First-principles data

* diamond cubic Si (Fd$\bar{3}$m, No. 227), C in an interstitial position, net spin 1 μB at charge +1 and 0 μB at charge 0: HISS + one-dimensional multiphonon theory with HSE06 coupling (remark: other routes probably dominate; such values missed their lab check badly, and real capture can be far faster) direct multiphonon capture cross-section at 300 K (electron capture at charge +1) 1.5e-22 cm², direct multiphonon capture cross-section at 300 K (hole capture at charge 0) 2.3e-17 cm²
* amorphous In-Ga-Zn-O (In:Ga:Zn = 2:1:3), O atom (neighbours Zn at 1.93 Å (which has 4 O), Zn at 2.01 Å (3 O), Zn at 2.07 Å (4 O), In at 2.21 Å (6 O); 3.2 Å from the defect) at interstitial H (charge -1; as H on metal; nearest metals Zn at 1.7 Å, Zn at 1.9 Å, Zn at 2.5 Å, Zn at 2.8 Å and Zn at 3.1 Å): LAK on r2SCAN geometries (remark: such values missed their lab check; a learned potential made the glass; usually not the lowest form at this charge; includes a lasting rearrangement of the glass) quadrupole coupling C_Q of ¹⁷O 2.37 MHz, field-gradient asymmetry η 0.64
* alpha-Al$_{2}$O$_{3}$, substitutional Pb impurity at the Al site, charge 0, spin 1/2, about C3 symmetry, nucleus: Al with 6 O at 1.83 to 2.01 Å, 3.37 Å from the atom with the most spin, mean of 3 alike: DD-PBE0 on HSE06 geometries quadrupole coupling eQVzz/h of ²⁷Al -6.22 MHz, net spin on the atom (in its Voronoi cell) -0.001 electrons
* baddeleyite-type HfO$_{2}$, O–H defect pair ($\mathrm{O_{i}}$–$\mathrm{H_{i}}$), net spin 1 μB at charge 0 and 0 μB at charge -1: r2SCAN (remark: one charge is never the lowest (negative U); from an extrapolated curve; such values missed their lab check) relaxation energy (charge 0, from the geometry of charge -1) 1.18 eV, Huang Rhys factor (charge 0, from the geometry of charge -1) 36
* 3C-GaP, Ga on the P site, charge 0, spin 1, about C3v symmetry, nucleus: Ga with 4 Ga at 2.35 to 2.50 Å, part of the defect and with the most spin: HSE06 (remark: the ground state is unsure; the isotropic part lacks core polarization) isotropic ⁶⁹Ga hyperfine coupling a -93.3 MHz, axial ⁶⁹Ga hyperfine coupling b (A∥ = a + 2b) -46.0 MHz
* substrate-free Hf$_{0.5}$Zr$_{0.5}$O$_{2}$ film with a thickness of 8 cation layers, cut parallel to the (101) plane of the polar Pca21 crystal, polar axis c, Hf and Zr in alternate planes, with 3 × (O replaced by 2 F) on each face per 37 Å² cell: LDA on r2SCAN+rVV10 geometries (remark: not checked against measurements; includes the effect of the field from its faces' net charge; it may have no barrier to the lower form; only metastable) excess energy per surface area (mean of both faces, relative to the crystal and free HF and H2O at 0 K) -0.878 J/m², energy relative to the bulk monoclinic (P21/c) phase and free HF and H2O at 0 K -208.9 meV per cation
* amorphous oxide of In and Ga in the atomic ratio 1:2, Ga atom (neighbours O at 1.89, 1.91, 1.92, 1.98 and 1.99 Å; nearest metal Ga at 2.94 Å), defect-free, quenched sample 6: r2SCAN ΔSCF (remark: not checked against measurements; a learned potential made the glass) core-level Ga 2p binding-energy shift (relative to its element's mean in the defect-free film) -0.53 eV
* Ge(100)-(2×1), with one SH and one H on each dimer, and every SH on the same side of the row, band of the Ge-S stretch of S bonded to Ge and Hf (mixed with the Hf-S stretch of S bonded to Ge and Hf; one mode per cell) at the reacting site after the step S-H* + Hf(NMe2)4 → S-Hf(NMe2)3* + HNMe2, 1.3 nm² cell: rev-vdW-DF2 (remark: the product may have lower forms) harmonic wavenumber 388 cm-1
* α-SnO, Y–Na defect pair ($\mathrm{Y_{Sn}}$–$\mathrm{Na_{Sn}}$), charge 0, atom: Y with 4 O at 2.16 to 2.24 Å, part of the defect: r2SCAN ΔSCF (remark: such values missed their lab check, which had only other elements) initial-state part of the Y 3d shift (relative to Y on Sn's site at charge +1) -0.43 eV
* Al(CH$_{3}$CH(CH$_{2}$)CH$_{3}$)2/RuAl(110) (Al/Ru-terminated): r2SCAN+rVV10//rev-vdW-DF2 (remark: the same calculation in rev-vdW-DF2 missed its lab check; the slab's lower magnetic state isn't used) formation energy (against Al(s), CH4(g) and H2(g)) 3.34 eV
* gaseous HfCl4(thf), name: tetrachloro(tetrahydrofuran)hafnium: binary-encounter-Bethe (BEB) theory on G0W0 levels//ωB97X-D3(BJ) (remark: not checked against measurements) total electron-impact ionization cross section at 12 eV 0.358 Å², total electron-impact ionization cross section at 15 eV 3.99 Å², total electron-impact ionization cross section at 20 eV 10.9 Å², total electron-impact ionization cross section at 30 eV 20.6 Å², total electron-impact ionization cross section at 50 eV 28.3 Å², total electron-impact ionization cross section at 70 eV 29.8 Å²
* hexagonal Al3 Ir1 (P6$_{3}$/mmc, No. 194), Al_Ir–V_Ir defect complex: r2SCAN (remark: not checked against measurements; its lowest form is Al vacancy plus 2 × Al on Ir's site; a lower path may exist; may depend on the cell's size; may not be converged with the cell's size; the crystal distorts easily, so it may depend on the cell) migration volume (along c) -5.7 Å³, magnitude of the saddle's imaginary frequency (along c) 1.6 THz
* cubic C1 Ta1 (Fm$\bar{3}$m, No. 225), Bi diffusion by exchange with a vacancy, on C's site, paired with a vacancy of C: RPBE on r2SCAN geometries (remark: not checked against measurements; activation energies built on it missed their lab check) migration barrier (in all three dimensions) 3.70 eV, top of the highest hop in which the guest moves (above the lowest guest-vacancy pair) 3.50 eV
* wurtzite AlN containing 8.33 at.% yttrium relative to total cations, (0001) film at -3% biaxial strain, one quasi-random Al44Y4N48 cell, uniform polarization reversal through the layered hexagonal structure: LDA (remark: not checked against measurements) switching barrier 626.7 meV per formula unit, energy of the reversed state relative to the start, with the dopants left in place 0.7 meV per formula unit
* monoclinic ZrO$_{2}$ (P2$_{1}$/c, No. 14), F–Ca defect pair ($\mathrm{F_{O}}$–$\mathrm{Ca_{Zr}}$), charge 0, spin 1/2, on the O site with 3 Zr at a mean 2.09 Å, about C1 symmetry, nucleus: Zr with 7 O at 2.05 to 2.30 Å, 4.03 Å from the atom with the most spin: PBEsol on HSE06 geometries (remark: this charge is never the stable one; the isotropic part lacks core polarization) axial ⁹¹Zr hyperfine coupling b (A∥ = a + 2b) -4.77 MHz
* the aqueous equilibrium [MoO(OH)3(H2O)] + H3PO4 ⇌ [MoO(H2PO4)(OH)2(H2O)2], ligand, in any protonation state: phosphate: r2SCAN-D4/SMD//B3LYP-D4 with 12 explicit outer waters (remark: not checked against measurements, and ωB97M-V/SMD's mean absolute error on binding constants is 2.5 log units) log10 of the equilibrium constant at 25 °C 1.6
* O-site Cl dopant in a-In$_{2}$O$_{3}$, at an O site originally bonded to In at 2.10 Å, In at 2.18 Å, In at 2.21 Å, In at 2.22 Å, Fermi level at the conduction band minimum, against ½Cl2 and ½O2: r2SCAN (remark: a learned potential made the glass; not checked against measurements; one site in one model; includes a lasting rearrangement of the glass) formation energy (charge +1) 0.71 eV
* C-type Y$_{2}$O$_{3}$, Zr–Zr defect pair ($\mathrm{Zr_{Y}}$–$\mathrm{Zr_{Y}}$), charge 0, on the Y site with 6 O at 2.25 to 2.33 Å, atom: O with 2 Zr at 2.15 Å and 2 Y at 2.26 to 2.33 Å, 2.2 Å from the defect: HSE06 ΔSCF on r2SCAN geometries (remark: such values missed their lab check) core-level O 1s binding-energy shift (relative to the perfect crystal) 0.39 eV
* Ta interstitial in a-Si$_{2}$N$_{2}$O, charge +1, mean over cells' lowest sites: r2SCAN (remark: this method missed its lab check; a learned potential made the glass; the guest binds to a flaw of the glass in some cells) distance from Ta to its nearest atom 1.89 Å
* rutile SnO$_{2}$ (P4$_{2}$/mnm, No. 136), substitutional W impurity at the Sn site, charge +1, spin 1/2, about D2h symmetry, nucleus: W with 6 O at 1.95 to 1.99 Å, part of the defect and with the most spin: DD-PBE0 on HSE06 geometries (remark: transition-metal guests' couplings missed their lab check; sensitive to the k-mesh; the orbital term is left out, and may be large; the isotropic part lacks core polarization) axial ¹⁸³W hyperfine coupling b (A∥ = a + 2b) -33.7 MHz
* reaction Ir(CH2CHCHCH2)(Cp)* → Ir(CH2CHCCH2)(Cp)* + H* on Ir(211) precovered with 7.7 NH per nm², 1.82 nm² cell: r2SCAN+rVV10//rev-vdW-DF2 (remark: the same calculation in rev-vdW-DF2 missed its lab check on clean surfaces' barriers; the barrier may be too high, as the path starts above the reactants' lowest state) activation barrier from the adsorbed reactant 1.03 eV
* wurtzite GaN, Zn–Fe defect pair ($\mathrm{Zn_{Ga}}$–$\mathrm{Fe_{Ga}}$), charge -1, spin 5/2, about Cs symmetry, nucleus: N with 2 Ga at 1.91 Å, 1 Fe at 1.92 Å and 1 Zn at 2.03 Å, 1.92 Å from the atom with the most spin: HSE06 (remark: the sign means little, as η is near 1) quadrupole coupling eQVzz/h of ¹⁴N 0.74 MHz, field-gradient asymmetry η 0.91
* amorphous oxide of Ga and Zn in the atomic ratio 5:1, 102 O atoms, defect-free, quenched sample 7: r2SCAN (remark: such values missed their lab check; a learned potential made the glass) mean size of the quadrupole coupling C_Q of ¹⁷O (over all) 5.22 MHz, mean size of the quadrupole coupling C_Q of ¹⁷O (over the 92 bonded to 3 metals) 5.43 MHz, mean size of the quadrupole coupling C_Q of ¹⁷O (over the 9 bonded to 4 metals) 3.16 MHz
* Co segregant at the coincidence interface between Ir(111) and β-Si$_{3}$N$_{4}$(0001), one solute atom per 1.60 nm², matched at 25:3 surface cells, rotated by 30°, Si3N4 strained by 3.2% and 3.2%: RPBE (remark: the same calculation in r2SCAN missed its lab check; an idealized interface, with no sites tried inside the Si3N4; the fracture surfaces are metastable; includes a transfer of charge that parted faces wouldn't have) Rice-Wang change in the work of separation per solute atom (negative if embrittling) (solute on the Si3N4 fracture surface) 1.24 eV